{"compound": "InAlF4", "space_group": "C2/c, No. 15", "method": "DFT (r2SCAN)", "gap slope with pressure [meV/GPa]": -88.2, "computed gap slope with log volume [eV]": 4.15, "computed least direct gap slope with log volume [eV]": 5.24, "hydrostatic bulk modulus [GPa]": 47.1}